{"compound": "Fe5Ni3", "space_group": "Cmmm", "method": "DFT-PBEsol", "magnetic moment [μB/atom]": 1.91, "measured": "Fe0.625Ni0.375 (alloy): saturation moment per atom = 1.914 μB (2 K, mean moment, mainly fcc)"}
{"compound": "CoZnTe2", "space_group": "P-4m2", "system": "on the lattice of MnZnTe2", "method": "DFT-PBEsol", "magnetic moment [μB/atom]": 0.00}
{"compound": "NaNiSiO4", "space_group": "P212121", "method": "PBE+U", "magnetic moment [μB/atom]": 0.00}
{"compound": "NiFeGaO4", "space_group": "Imma", "method": "DFT-r2SCAN", "magnetic moment [μB/atom]": 0.43}
{"compound": "Ba2CoCuO6", "space_group": "P-3m1", "system": "uniaxially strained by -4.5% along [0001]", "method": "DFT-PBEsol", "magnetic moment [μB/atom]": 0.00}
{"compound": "Pt3Fe", "space_group": "Cmmm", "system": "+4.5% biaxial strain in the (001) plane", "method": "DFT-PBE", "magnetic moment [μB/atom]": 1.02, "measured": "unstrained Pt3Fe (disordered fcc, Fm-3m): saturation moment per atom = 1 μB (disordered by cold working, low temperature)"}
{"compound": "HfZrVTe6", "space_group": "P3m1", "system": "uniaxially strained by +3% along [1-100]", "method": "PBE+D3(BJ)", "magnetic moment [μB/atom]": 0.14}
{"compound": "Mo3IrO8", "space_group": "R-3", "system": "-2.4% (0001) biaxial strain, out-of-plane dimension fixed", "method": "DFT (LDA)", "magnetic moment [μB/atom]": 0.23}
{"compound": "Sr3CrMnO7", "space_group": "Aea2", "method": "PBE+U", "magnetic moment [μB/atom]": 0.00}
{"compound": "MnFeCoNi", "space_group": "P2/m", "system": "-1.5% biaxial strain in the (001) plane", "method": "DFT-PBE", "magnetic moment [μB/atom]": 1.16, "measured": "unstrained MnFeCoNi (fcc, Fm-3m): saturation moment per atom = 0.19 μB (as-cast, not at 0 K)"}
{"compound": "Ni2AlFe", "space_group": "P4/mmm", "system": "uniaxially strained by +1.5% along [001]", "method": "DFT-PBE", "magnetic moment [μB/atom]": 0.83}
{"compound": "Sr2NiTl2O6", "space_group": "I4/mmm", "method": "DFT-r2SCAN", "magnetic moment [μB/atom]": 0.01}
{"compound": "hexagonal GdCl3", "method": "revPBE", "magnetic moment [μB/atom]": 1.75, "measured": "saturation moment per atom = 1.75 μB"}
{"compound": "TiAl2NbCo8", "space_group": "R3m", "method": "DFT-r2SCAN", "remark": "doubtful", "magnetic moment [μB/atom]": 0.83}
{"compound": "MnGeO3 ilmenite", "method": "LDA+U", "magnetic moment [μB/atom]": 0.00}
{"compound": "CaCu5-type YCo5", "system": "biaxially strained by -1.5% in the (10-10) plane", "method": "DFT-PBE", "magnetic moment [μB/atom]": 1.16, "measured": "unstrained YCo5 (P6/mmm): saturation moment per atom = 1.32 μB (0 K)"}